{"compound": "amorphous InGaZnO_x (In/Ga/Zn molar ratio 4/2/3)", "system": "O atom (bonded to 2 Ga and 2 Zn; 2.77 Å from the defect) at an O vacancy holding one H (charge +1; as H on metal; the missing O was bonded to 2 In and 2 Zn; nearest metals In at 2.0 Å, Zn at 2.2 Å, In at 2.3 Å, Zn at 2.6 Å and In at 3.4 Å)", "method": "HSE06 on r2SCAN geometries", "remark": "such values missed their lab check; a learned potential made the glass", "quadrupole coupling C_Q of ¹⁷O [MHz]": 3.11}
{"compound": "amorphous-phase InGaZnO4", "system": "Zn atom (bonded to 4 O at 1.87 to 2.07 Å), quenched, defect-free, sample ID 7", "method": "LAK on r2SCAN geometries", "remark": "such values missed their lab check; a learned potential made the glass; the sign means little, as η is near 1", "quadrupole coupling C_Q of ⁶⁷Zn [MHz]": 23.7}
{"compound": "gas-phase elimination of an atomic hydrogen anion from CH2⁻ to leave CH", "method": "ωB97M-V//ωB97X-D3(BJ)", "remark": "not checked against measurements", "dissociation energy at 0 K [eV]": 4.18}
{"compound": "hexagonal Ru (ruthenium)", "space_group": "No. 194", "system": "substitutional P atom (PRu)", "method": "DFT (r2SCAN)", "remark": "not checked against measurements", "formation energy relative to that of P's most stable site [eV]": 0.00}
{"compound": "diffusion of the Ge interstitial or interstitialcy along the Σ19 (331)[1-10] symmetric tilt grain boundary in diamond-cubic Si", "system": "Q = 0", "method": "DD-PBE0", "remark": "not checked against measurements", "segregation energy from the same defect in bulk Si (negative if bound) [eV]": -1.41}
{"compound": "amorphous indium zinc oxide (In:Zn = 1:3 in atomic ratio) with interstitial oxygen", "system": "peroxo species when q = 0, r(O–Zn) = 1.98, 2.04, 2.42 Å and, for the partner atom, r(O′–Zn) = 1.98, 2.04 Å", "method": "hybrid DFT (HSE06)", "remark": "a learned potential made the glass; not checked against measurements, and a related check on crystals missed; a single hole may be bound too weakly; one site in one model", "effective correlation energy U [eV]": -1.51}
{"compound": "gaseous La(NH2)3⁻", "system": "doublet, anion of: triamidolanthanum", "method": "ωB97X-D3(BJ)", "Hirshfeld charge on the La atom [e]": 0.16, "Hirshfeld charge on each amido ligand [e]": -0.39, "Hirshfeld spin population on the La atom": 0.94, "Hirshfeld spin population on each amido ligand": 0.02}
{"compound": "clean monoclinic ZrO2(-111) surface", "system": "surface O atom (bonded to 2 Zr, and to Hf of the adsorbate; 0.1 Å above the adsorbate-free surface's top heavy atom) beside the adsorbed product of the step HfCl4 → HfCl3* + Cl*, 0.75 nm⁻² coverage", "method": "r2SCAN+rVV10", "remark": "the product may have lower forms", "shortest bond length O-Zr [Å]": 2.20, "longest bond length O-Zr [Å]": 2.23, "bond length O-Hf (to the adsorbate) [Å]": 1.97}